Computed values

According to HSE06 on r2SCAN geometries, an O atom (bonded to 1 In, 2 Ga and 1 Zn; to 2 Ga and 1 Zn without the defect; 3.46 Å from the defect) at interstitial H (charge -1; as a hydroxyl; nearest metals Ga at 2.4 Å, Ga at 2.6 Å, Zn at 2.9 Å, In at 2.9 Å and Zn at 3.0 Å) in InGaZnO4 (amorphous) (remark: such values missed their lab check; a learned potential made the glass; it may ionize in a larger cell; metals trap two of the electrons, and in HSE06 such forms are almost never as stable as charge +1; includes a lasting rearrangement of the glass) has a quadrupole coupling C_Q of ¹⁷O of 3.85 MHz.
At the detailed balance with unit sticking on r2SCAN+rVV10//rev-vdW-DF2 level, AlHCl2* on Al-terminated Al3Ta(110) (remark: the same calculation in rev-vdW-DF2 missed its lab check on binding energies) shows a log10 of the desorption rate constant in s⁻¹ (200 °C) of -7.6, a log10 of the desorption rate constant in s⁻¹ (300 °C) of -3.3 and a log10 of the desorption rate constant in s⁻¹ (400 °C) of -0.4.
At the RPBE on rescaled rev-vdW-DF2 geometries level, W in place of one Al atom in the top plane of the Al-terminated γ-TiAl(110) surface (indices of the four-atom cell) (remark: the same calculation in rev-vdW-DF2 missed its lab check on pure metals) shows a substitution energy (W taken from solid W, Al returned to solid Al) of 1.90 eV and a segregation energy (from the like site 5.5 Å deep, negative if this site is favored) of 1.00 eV.
According to ωB97M-V//ωB97X-D3(BJ), the gas-phase dissociative electron attachment e⁻ + Si(nBu)F2 → Si(nBu)F + F⁻ (remark: not checked against measurements) has a thermochemical threshold energy at 0 K of 1.70 eV.
At the r2SCAN+rVV10 with PBEsol's Born charges and ε∞ level, rutile-phase TiO2 containing 1 Ca and 2 Ta in place of Ti atoms per 8 formula units (single-domain Cm phase, lowest-energy configuration sampled, clamped at its stress-free lattice, 0 K, parent rutile axes ordered a ≤ b) (remark: this method missed its lab check; the cell is polar, so this may be a frozen ferroelectric's response; undoped rutile TiO2 comes out much too soft) shows a permittivity between fields of ±1 MV/cm (along b) of 100, a polarization induced by 1 MV/cm (along b, in the stiffer sense) of 8.49 μC/cm², an energy density stored at 1 MV/cm (along b, in the stiffer sense) of 4.10 J/cm³, a polarization induced by 1 MV/cm (along b, in the softer sense) of 9.08 μC/cm² and an energy density stored at 1 MV/cm (along b, in the softer sense) of 4.47 J/cm³.
According to B2GP-PLYP-D3(BJ)//ωB97X-D3(BJ), gaseous Mo(CO)(CNMe)⁺ (sextet, cation of: carbonyl(methyl isocyanide)molybdenum) has an electronic energy of the quartet relative to the sextet of 0.30 eV.
At the PBE0-D3(BJ)//ωB97X-D3(BJ) level, the reaction SnF2(g) → SnF(g) + F(g) (remark: not checked against measurements) shows a bond dissociation energy at 0 K of 5.10 eV.
At the rev-vdW-DF2 level, the band of the O-Si stretch of SiH2 bonded to Cl and O (one mode per cell) at the reacting site after the step O-H* + SiH2Cl2 → O-SiH2Cl* + HCl on hydroxylated α-Al2O3(0001), with 15.3 bridging OH per nm² (1.4 nm² cell) (remark: not checked against measurements; the product may have lower forms) shows an infrared intensity (per cell, field normal to the surface) of 86 km/mol.
According to B3LYP-D4/C-PCM, the second transition state in the aqueous cleavage of the Si-Si bond of Si(BH3⁻)(SiH3)(OH)-SiH3 (a cluster model of silicon with boron) by F⁻ (3 further explicit waters, etchant at 1 mol/L, direct path with no adduct; at this point: H transfer) (remark: continuum solvation is poor at so high a charge) has a Si-Si distance (bond to the leaving group) of 4.071 Å and a magnitude of the imaginary frequency of 1104 cm-1.
According to HSE06-D3//r2SCAN+rVV10, EtSH adsorbed on Si0.5Ge0.5(100)-(2×1), with one Cl on each dimer atom (associative (non-dissociative) adsorption at 0.82 nm⁻²) (remark: not checked against measurements; one random arrangement of the alloy) has an adsorption energy (negative if bound) of -0.27 eV.
According to r2SCAN+rVV10//rev-vdW-DF2, conversion of surface-bound cyclo[CCHCH(O)CHCH] to cyclo[CCCH(O)CHCH] by O adatoms, with OH* as co-product, on Mo(321) (remark: not checked against measurements) has a reaction energy (each species adsorbed separately) of -0.07 eV.
According to PBEsol ΔSCF on HSE06 geometries, an O atom (bonded to 1 Si at 1.61 Å and 1 Ti at 1.88 Å with an angle of 140°; bonded to the added Ti; 0.2 Å into the amorphous SiO2 from the interface) at Ti on Hf's site (charge -1; spin moment 1 μB; at the interface) in a stack of a-HfO2/a-SiO2 stack (remark: atoms' shifts narrowly missed their lab check; one small model of the interface; the mean of any spin-split line; includes a wider rearrangement of the stack; includes this model's interface dipole) has a core-level O 1s binding-energy shift (relative to the mean line inside the amorphous HfO2 without the defect) of 0.51 eV.
At the r2SCAN with HSE06 band edges level, Rh on Zr's site in monoclinic ZrO2 (P21/c) (remark: less sure for a partly filled d or f shell; the host's gap may be too narrow) shows a transition level above valence band (-1/-3) of 4.00 eV and a transition level below conduction band (-1/-3) of 1.21 eV.
According to r2SCAN, Cl at the Σ9 symmetric tilt grain boundary with [1-10] tilt axis and (221) habit plane in fcc Ir (Ir-site substitution, d = 3.7 Å from the GB plane, GB area per solute 0.89 nm²) (remark: this method missed its lab check) has a segregation energy from a substitutional site in bulk Ir (negative if bound) of -0.25 eV.
At the r2SCAN-D4/SMD//B3LYP-D4 level, the wet-chemical oxidation by aqueous H2O2 of the Si-Si bond of SiH2-Si on a Si(100)-like edge of a 10-atom Si cage cluster passivated with H (stepwise oxidation mechanism, 3 additional explicit waters, etchant concentration 1 mol/L) (remark: this method missed its lab check; in ωB97M-V/SMD it lies below a neighboring minimum, so is no barrier from that side) shows a Gibbs energy of the first transition state relative to the separated reactants (Si-O forms and 2 H transfers, 25 °C) of 85.6 kJ/mol.
According to HSE06-D3(BJ)//r2SCAN+rVV10 with a ωB97M-V cluster correction, the etch step (*Si)2(*SiF)Si• + C2F6(g) → (*Si)2(*SiF)SiF + CF3(CF2)(g) (the dangling bond taking F from C2F6) on dimer-reconstructed Si(100)-(2×1) surface with each dimer atom capped by one F (1.18 nm² slab cell) (remark: not checked against measurements) has an adsorption energy before reaction (negative if bound) of -0.21 eV, a reaction energy (from the separated reactants to the separated products) of -0.33 eV, a reaction energy (from the separated reactants to the adsorbed products, before desorption) of -0.53 eV and a desorption energy of the gaseous product of 0.20 eV.
According to rev-vdW-DF2, the SiH4 adsorption complex on clean Cu(100) (associative (non-dissociative) adsorption at 0.99 nm⁻²) (remark: at best metastable, as a reacted form is lower in r2SCAN+rVV10) has a shortest bond from adsorbate Si to surface Cu of 2.42 Å.
At the r2SCAN+rVV10 level, the reaction S-S + HF → S-F + H-S of one molecule with one S-S bond in amorphous phase of GeS2 (at one 2.02 Å bond picked for a low product and as typical, with the attacked S bonded to 1 S and 1 Ge, and the leaving S to 1 S and 1 Ge at an angle of 105° to the bond) (remark: a learned potential made the glass) shows a zero-point correction to the energy of the molecule beside the bond before it reacts (relative to the free gas and the empty glass) of 0.05 eV, a zero-point correction to the transition-state energy (relative to the free gas and the empty glass) of 0.00 eV and a zero-point correction to the reaction energy (from the free gas and the empty glass) of 0.02 eV.
At the rev-vdW-DF2 level, a (101) slab of Ni2Si (dinickel silicide) (Pnma) (outer planes as cut: Ni/Ni/Ni/Si at depths of 0.0/0.1/0.4/0.7 Å, axes: 5.0 × 3.7 × 7.0 Å) (remark: not checked against measurements) shows a work function of 4.7 eV. In the lab, Ni2Si (Pnma) shows a work function of 4.94 eV.
According to ωB97M-V//ωB97X-D3(BJ), the reaction CF3CO(g) + e⁻ → CF3⁻(g) + CO(g) (parent molecule: trifluoroacetyl radical) (remark: not checked against measurements) has a thermochemical threshold energy at 0 K of -1.56 eV.
At the transition-state theory on r2SCAN+rVV10 level, the reaction RuO4 → RuO3* + O* at a full inhibitor layer of benzotriazole (bound by benzotriazole → C6H4N3* + ½ H2; 5.0 per nm²) on clean TiN(100) (1.78 nm² supercell, gas pressure 10 Pa) (remark: not checked against measurements; from a constrained structure, not a true saddle; the adsorbed precursor is ionized, so this holds only at about one per cell; the top may be a constrained point on the way into the layer; with estimated vibrations) shows a log10 of the prefactor of the reaction from the adsorbed state in s⁻¹ (250 °C) of 12.1 and a log10 of the rate constant of the reaction from the adsorbed state in s⁻¹ (250 °C) of -15.4.
According to HSE06 ΔSCF on r2SCAN+rVV10 geometries, an O atom (in C7H6O; bonded to C, and to Si of the surface; accepting an H bond from O) of reacted benzaldehyde (inserted into a surface Si-O bond) on amorphous SiO2 with 4.1 OH per nm² (coverage 0.69 per nm²) (remark: not checked against measurements; one small patch, and a learned potential made the glass; the surface is metastable, as it has a lower form; other products may be lower) has a core-level O 1s binding-energy shift (relative to O bonded to C in gaseous benzaldehyde) of 1.02 eV.
According to transition-state theory on rev-vdW-DF2//r2SCAN+rVV10 (no better than guessing on published processes), the initial uptake of MoCl5 after the inhibitor (dimethylamino)trimethylsilane (100 Pa; a layer with a one-molecule gap in each cell wherever it stays) on clean W(110) vs. a-Si3N4 bearing 4.3 NH2/nm² and 4.3 NH/nm² (under 10 Pa of precursor) (remark: this method missed its lab check on sticking probabilities; first steps on ideal surfaces, not a film's selectivity; one patch of a glass that a learned potential made; the slab has a lower form; this approach missed its lab check on selectivity; uptake on Si3N4 may be too high; uptake on W(110) may be too high) has a log10 of the uptake rate on W(110) over that on Si3N4 (250 °C) of 0.0 and a log10 of the uptake rate on W(110) over that on Si3N4 (400 °C) of 0.5.
At the r2SCAN+rVV10 level, AlN(10-10), with one F on each top Al and one H on each top N, after replacing 4.3 N per nm² by 3 F each (0.93 nm² slab cell) (remark: a rebuilt layer, which a real surface needn't reach) shows a shift of the vacuum level from the unmodified surface (against the potential deep in the slab) of -2.10 eV.
According to CCSD(T)//ωB97X-D3(BJ), CoO(OH) → CoO + OH (gas phase) (remark: not checked against measurements; some of this molecule's thresholds have a large triples correction) has a bond dissociation energy at 0 K of 3.97 eV.
At the LDA on r2SCAN+rVV10 geometries level, a T-phase (P4mm) PbTiO3 (001) layer between two grounded Pt (001) contacts (17 cation planes thick, ending in PbO, fcc Pt strained to fit the film, abrupt single-domain model, with La in place of all the outermost cations at its top interface, polarized away from the top interface) (remark: not checked against measurements; a band edge is near the Fermi level in r2SCAN+rVV10, so carriers may spill into the film) shows an out-of-plane electric field in the film (negative if it opposes the polarization) of -2.3 MV/cm.
According to B2GP-PLYP-D3(BJ)//ωB97X-D3(BJ), the electron-attachment-induced cleavage of vapor-phase IrOF2 into neutral IrF2 and the atomic oxygen anion (remark: not checked against measurements; includes a large, rough spin-orbit shift) has a thermochemical threshold energy at 0 K of 3.05 eV.
According to r2SCAN+rVV10 on r2SCAN geometries, an extra Ni atom in amorphous Al2O3 (mean over cells' lowest sites) (remark: not checked against measurements; a learned potential made the glass) has a transition level above valence band (+2/+1) of 2.00 eV, a transition level above valence band (+1/0) of 3.15 eV and a transition level above valence band (0/-1) of 3.99 eV.
At the r2SCAN level, a Ga atom (bonded to 4 O; to 5 O without the defect; 3.53 Å from the defect) at an O vacancy (charge 0; the missing O was bonded to 1 In and 2 Ga; nearest metals Ga at 1.6 Å, Ga at 1.8 Å, In at 2.2 Å, Ga at 3.2 Å and Ga at 3.5 Å) in a-InGaO (In:Ga = 1:2) (remark: such values missed their lab check; a learned potential made the glass) shows a quadrupole coupling C_Q of ⁷¹Ga of -27.0 MHz and a field-gradient asymmetry η of 0.46.
At the scalar-relativistic PBE0 level, an isolated pair of neutral O and Sb atoms (lowest electronic state found, spin-unrestricted) (remark: unlike r2SCAN's) shows a net number of unpaired spins (0.4 Å apart) of 1 and a net number of unpaired spins (1 Å apart) of 1.
At the RPBE level, CoSi2 (Fm-3m) (fluorite-type structure, under a constant hydrostatic pressure of 8 GPa, in tension along [100], other stresses relaxed, stress and strain counted from the hydrostatic state) (remark: past the first instability in r2SCAN) shows a true tensile stress (at 30% tensile strain) of 30.1 GPa, a true tensile stress (at 32.5% tensile strain) of 32.4 GPa, a true tensile stress (at 35% tensile strain) of 34.5 GPa, a true tensile stress (at 37.5% tensile strain) of 36.3 GPa, a true tensile stress (at 40% tensile strain) of 37.8 GPa and a true tensile stress (at 42.5% tensile strain) of 39.0 GPa.
According to harmonic transition-state theory on rev-vdW-DF2, SiH2Cl(ads) → SiH2(ads) + Cl(ads) on NiSi(111) with mixed Ni/Si termination (remark: this method missed its lab check on barriers) has a log10 of the forward rate constant in s⁻¹ (200 °C) of 8.7, a log10 of the forward rate constant in s⁻¹ (300 °C) of 9.3, a log10 of the forward rate constant in s⁻¹ (400 °C) of 9.8 and a log10 of the backward rate constant in s⁻¹ (300 °C, per site at unit coverages) of 5.2.